Simulation summary

baddeleyite (zirconia), Mg–H complex (Mg_Zr–H_i), charge 0, spin 1/2, about C1 symmetry, nucleus: Zr with 7 O at 2.05 to 2.31 Å, 2.12 Å from the atom with the most spin / HSE06 (remark: this charge is never the stable one; the isotropic part is numerically unsure by about 3 MHz; the isotropic part lacks core polarization) / a_iso(⁹¹Zr): 10.3 MHz
HZO (space group #7), F–F complex (F_O–F_O), polar orthorhombic phase, Hf and Zr in alternate (001) planes, charge -1, spin 1/2, on the O site with 1 Hf and 2 Zr at a mean 2.11 Å and the O site with 1 Hf and 2 Zr at a mean 2.11 Å, about C1 symmetry, nucleus: Zr with 6 O at 2.09 to 2.55 Å and 1 F at 2.14 Å, 3.31 Å from the atom with the most spin / r²SCAN on HSE06 geometries (remark: hardly checked against measurements for such a metal; this charge is never the stable one; much of the isotropic part may be the PAW potential's error; the isotropic part is numerically unsure by about 3 MHz; the orbital term is left out, and may be large; the isotropic part lacks core polarization; in a test radical the isotropic part was over 25% off the all-electron value) / a_iso(⁹¹Zr): -30.0 MHz
w-aluminum nitride, Mg–Zr complex (Mg_Al–Zr_Al), charge -1, spin 1/2, about Cs symmetry, nucleus: Zr with 5 N at 1.99 to 2.73 Å, part of the defect and with the most spin / PBEsol on HSE06 geometries (remark: hardly checked against measurements for such a metal; much of the isotropic part may be the PAW potential's error; the isotropic part is numerically unsure by about 3 MHz; the orbital term is left out, and may be large; the isotropic part lacks core polarization) / a_iso(⁹¹Zr): 70.0 MHz